DFT (PBE) gives InZnCsF6 (space group Imma) a D_calc of 4.33 g/cm³, a decomposition energy ΔEd (compound minus competing phases) of -23 meV per atom and a cohesive energy of the solid of 3.78 eV per atom.
r²SCAN+U predicts that Pd3V2F12 (space group R-3) has a D_calc of 4.84 g/cm³.
r2SCAN meta-GGA predicts that SrTl2P4O12 (space group I-4) has a D_calc of 4.57 g/cm³, a decomposition energy ΔEd (compound minus competing phases) of -12 meV per atom and a cohesive energy of the solid of 5.17 eV per atom.
r2SCAN meta-GGA gives AlMgLiH6 (space group P21) a D_calc of 1.34 g/cm³ and a cohesive energy of the solid of 2.51 eV per atom.
DFT (PBE) gives Au2GdNaGe2 (space group P-3m1) a D_calc of 9.16 g/cm³, a decomposition energy ΔEd (compound minus competing phases) of 66 meV per atom, a cohesive energy of the solid of 3.57 eV per atom and a DOS at the Fermi level of 0.40 per eV per atom.
r2SCAN meta-GGA predicts that BiLu2LaO6 (space group Pmn21) has a D_calc of 9.04 g/cm³ and a cohesive energy of the solid of 6.35 eV per atom.
r²SCAN+rVV10 gives Ni2Ta3Si (space group Fd-3m) a D_calc of 13.43 g/cm³, a decomposition energy ΔEd (compound minus competing phases) of 84 meV per atom, a cohesive energy of the solid of 7.04 eV per atom and a DOS at the Fermi level of 0.67 per eV per atom.
In the lab, WO3 (P21/c) shows a density of 7.16 g/cm³ (crystalline, approximate). r²SCAN+D4 predicts that WO3 (space group Pna21) has a D_calc of 7.30 g/cm³.
r2SCAN meta-GGA gives NiNa2As2 (space group Cmcm) a D_calc of 3.83 g/cm³, a decomposition energy ΔEd (compound minus competing phases) of 1 meV per atom and a cohesive energy of the solid of 2.97 eV per atom.
r2SCAN meta-GGA gives Ga3Zr5Li (space group R-3c) a D_calc of 6.41 g/cm³, a decomposition energy ΔEd (compound minus competing phases) of 68 meV per atom, a cohesive energy of the solid of 4.73 eV per atom and a DOS at the Fermi level of 0.45 per eV per atom.
r2SCAN meta-GGA predicts that B2 AuY (space group Pm-3m) has a D_calc of 10.30 g/cm³, a decomposition energy ΔEd (compound minus competing phases) of 41 meV per atom, a cohesive energy of the solid of 4.69 eV per atom and a DOS at the Fermi level of 0.51 per eV per atom.
r2SCAN meta-GGA gives Al4PtNi (space group R-3m) a D_calc of 6.24 g/cm³, a decomposition energy ΔEd (compound minus competing phases) of 52 meV per atom, a cohesive energy of the solid of 4.82 eV per atom and a DOS at the Fermi level of 0.38 per eV per atom.
r²SCAN+rVV10 predicts that Ag2CsI2Cl (space group P4/mmm) has a D_calc of 5.18 g/cm³, a decomposition energy ΔEd (compound minus competing phases) of 100 meV per atom and a cohesive energy of the solid of 2.75 eV per atom.
In experiments on PbGeO3 (phase not stated), the density is 6.54 g/cm³ (single crystal). r2SCAN meta-GGA gives PbGeO3 (space group R-3) a D_calc of 6.35 g/cm³, a decomposition energy ΔEd (compound minus competing phases) of -20 meV per atom and a cohesive energy of the solid of 4.69 eV per atom.
r2SCAN meta-GGA predicts that TcRuBiO6 (space group R3) has a D_calc of 7.37 g/cm³, a decomposition energy ΔEd (compound minus competing phases) of 180 meV per atom and a cohesive energy of the solid of 4.77 eV per atom.
r²SCAN+rVV10 gives Sb2SeS2 (space group P21) a D_calc of 4.55 g/cm³ and a cohesive energy of the solid of 3.15 eV per atom.
r2SCAN meta-GGA gives Zr6Ir16Si7 (space group Fm-3m) a D_calc of 14.48 g/cm³, a decomposition energy ΔEd (compound minus competing phases) of 78 meV per atom, a cohesive energy of the solid of 7.14 eV per atom and a DOS at the Fermi level of 0.65 per eV per atom.
r2SCAN meta-GGA gives Ca2Co2SiC (space group Immm) a D_calc of 3.91 g/cm³, a cohesive energy of the solid of 4.64 eV per atom and a DOS at the Fermi level of 0.25 per eV per atom.
DFT (PBE) predicts that BeLiBO3 (space group P-1) has a D_calc of 2.37 g/cm³, a decomposition energy ΔEd (compound minus competing phases) of 0 meV per atom and a cohesive energy of the solid of 6.00 eV per atom.
r2SCAN meta-GGA gives Ir6Mn6Hf (space group Cmmm) a D_calc of 14.65 g/cm³, a decomposition energy ΔEd (compound minus competing phases) of 59 meV per atom, a cohesive energy of the solid of 5.78 eV per atom and a DOS at the Fermi level of 0.43 per eV per atom.
r²SCAN+U+rVV10 predicts that ZrFeCl6 (space group P-31c) has a D_calc of 2.98 g/cm³ and a decomposition energy ΔEd (compound minus competing phases) of -5 meV per atom.
Experimentally, BaGeOS2 (orthorhombic, P212121) has a density of 3.925 g/cm³ (calculated from X-ray cell). r²SCAN+rVV10 predicts that BaGeOS2 (space group Ama2) has a D_calc of 3.92 g/cm³, a decomposition energy ΔEd (compound minus competing phases) of 15 meV per atom and a cohesive energy of the solid of 4.83 eV per atom.
r²SCAN+U gives Fe2NiLi2O5 (space group C2/c) a D_calc of 4.91 g/cm³ and a decomposition energy ΔEd (compound minus competing phases) of 4 meV per atom.
r²SCAN+rVV10 predicts that Cs3Na3Sb2 (space group P-4m2) has a D_calc of 4.10 g/cm³, a decomposition energy ΔEd (compound minus competing phases) of 54 meV per atom and a cohesive energy of the solid of 1.93 eV per atom.
r2SCAN meta-GGA predicts that BeLi2Ge (space group P63/mmc) has a D_calc of 2.79 g/cm³, a decomposition energy ΔEd (compound minus competing phases) of -20 meV per atom, a cohesive energy of the solid of 3.01 eV per atom and a DOS at the Fermi level of 0.08 per eV per atom.
r²SCAN+rVV10 predicts that ordered Sr1.5Ca0.5MgAs2 (space group Cm) has a D_calc of 3.94 g/cm³, a decomposition energy ΔEd (compound minus competing phases) of 5 meV per atom and a cohesive energy of the solid of 3.68 eV per atom.
r2SCAN meta-GGA gives NbNa2KO4 (space group Pc) a D_calc of 2.86 g/cm³, a decomposition energy ΔEd (compound minus competing phases) of 44 meV per atom and a cohesive energy of the solid of 4.97 eV per atom.
Measurements on NaBO2 (R-3c) find a density of 2.464 g/cm³ (hexagonal). r2SCAN meta-GGA gives NaBO2 (space group R-3c) a D_calc of 2.54 g/cm³, a decomposition energy ΔEd (compound minus competing phases) of -27 meV per atom and a cohesive energy of the solid of 5.67 eV per atom.
r²SCAN+U gives Ti2ThRaO6 (space group P21) a D_calc of 8.11 g/cm³ and a decomposition energy ΔEd (compound minus competing phases) of 29 meV per atom.
r2SCAN meta-GGA predicts that BOF (space group Pca21) has a D_calc of 2.65 g/cm³, a decomposition energy ΔEd (compound minus competing phases) of -16 meV per atom and a cohesive energy of the solid of 6.06 eV per atom.
rev-vdW-DF2 gives YZrN (space group P-3m1) a D_calc of 5.87 g/cm³.
DFT (PBE) gives CuBaP (space group P63/mmc) a D_calc of 5.44 g/cm³, a decomposition energy ΔEd (compound minus competing phases) of -71 meV per atom, a cohesive energy of the solid of 3.74 eV per atom and a DOS at the Fermi level of 0.14 per eV per atom.